Calculations on Cu2ZnZrS4 [Pmn2_1, No. 31] with HSE06 yield an energy of formation of -0.94 eV/atom.

With PET-OMat-S (machine-learned potential), we obtain for B3NP2 [P3m1, No. 156] an energy of formation of -0.27 eV/atom.

With HSE06, we obtain for Ba2MgSeO6 [Fm-3m, No. 225] (remark: doubtful: it includes the strain energy of another functional's geometry) an energy of formation of -2.11 eV/atom.

Calculations on Zn2Hg3SeTe4 [Immm, No. 71] with HSE06 (remark: doubtful: it includes the strain energy of another functional's geometry) yield an energy of formation of -0.15 eV/atom.

With SevenNet-l3i5+D3(BJ) (machine-learned potential), we obtain for GeCl3F3Si [C2/m, No. 12] an energy of formation of -1.74 eV/atom.

Calculations on Hf2RhAu3 [P4mm] with PBEsol yield an energy of formation of -0.70 eV/atom.

Calculations on LaFe2AlO6 [P4/mmm] with optPBE-vdW yield an energy of formation of -1.89 eV/atom.

Calculations on Cd3ZnS2Te2 [Pm, No. 6] with PBEsol yield an energy of formation of -0.48 eV/atom.

Calculations on Y8AsP3Sb4 [I4/mmm] with TPSS (remark: doubtful: it includes the strain energy of another functional's geometry) yield an energy of formation of -1.39 eV/atom.

With PBEsol, we obtain for Ba2GaTaO6 [Fm-3m, No. 225] an energy of formation of -2.88 eV/atom.

With MACE-MPA-0 (machine-learned potential), we obtain for Ta2RhPt [Cmmm, No. 65] an energy of formation of -0.58 eV/atom.

With TPSS, we obtain for SrCaZrVO6 [F-43m, No. 216] (remark: doubtful: it includes the strain energy of another functional's geometry) an energy of formation of -3.01 eV/atom.

With PET-OMat-S (machine-learned potential), we obtain for SnSi4C5 [R3m, No. 160] an energy of formation of 0.06 eV/atom.

With MACE-MPA-0+D3(BJ) (machine-learned potential), we obtain for CsNaO8BrCl [R3m, No. 160] an energy of formation of -0.77 eV/atom.

Calculations on Sn3Pb5O8 [I4mm] with PBEsol+D3(BJ) (remark: doubtful: it includes the strain energy of another functional's geometry) yield an energy of formation of -1.23 eV/atom.

With rSCAN, we obtain for CoPt3 [P4/mmm, No. 123] an energy of formation of -0.11 eV/atom.

With TPSS, we obtain for PdSn6 [P4/mmm, No. 123] (remark: doubtful: it includes the strain energy of another functional's geometry) an energy of formation of -0.16 eV/atom.

With optB88-vdW, we obtain for Mo3S4Te2 [P-3m1] (remark: doubtful: it includes the strain energy of another functional's geometry) an energy of formation of -0.63 eV/atom.

Calculations on Sc8Au6InSn [C2/m] with PET-OMAD-S (machine-learned potential) yield an energy of formation of -0.76 eV/atom.

Calculations on ZrGeSeTe3 [Cmc2_1, No. 36] with rev-vdW-DF2 yield an energy of formation of -0.61 eV/atom.

With PET-OMat-S (machine-learned potential), we obtain for Y2CrMoCSi2 [Cm, No. 8] an energy of formation of -0.60 eV/atom.

Calculations on Cd2BiPS6 [Cmc2_1, No. 36] with PBEsol yield an energy of formation of -0.34 eV/atom.

Calculations on ZrSnPtSe6 [P3m1, No. 156] with r2SCAN+D3(BJ) yield an energy of formation of -0.82 eV/atom.

With SevenNet-0 (machine-learned potential), we obtain for LiTiSn2O6 [I4/m, No. 87] an energy of formation of -1.76 eV/atom.

With r2SCAN, we obtain for IrRu8 [I4/mmm, No. 139] an energy of formation of 0.08 eV/atom.

Calculations on MgBeMn2Te4 [Cm] with HSE06 (remark: doubtful: it includes the strain energy of another functional's geometry) yield an energy of formation of -0.67 eV/atom.

Calculations on Cs2BaPb2Te4 [C2/m, No. 12] with TPSS (remark: doubtful: it includes the strain energy of another functional's geometry) yield an energy of formation of -0.96 eV/atom.

With MACE-MPA-0 (machine-learned potential), we obtain for Mn2Fe3Pt3 [R3m, No. 160] an energy of formation of -0.03 eV/atom.

Calculations on Zn2SeTe [R3m] (R3m order with 38% unlike pairs) with HSE06 yield an energy of formation of -0.71 eV/atom.

With HSE06, we obtain for Zn2PbAs3 [Cm, No. 8] (remark: doubtful: it includes the strain energy of another functional's geometry) an energy of formation of -0.05 eV/atom.

With PBEsol, we obtain for Mn3Fe4 [I4/mmm, No. 139] an energy of formation of 0.06 eV/atom.

With r2SCAN, we obtain for NiAs-type VS [P6_3/mmc, No. 194] an energy of formation of -1.03 eV/atom. In experiments on VS (P63/mmc), the formation enthalpy is -188 kJ/mol (B8, 298 K).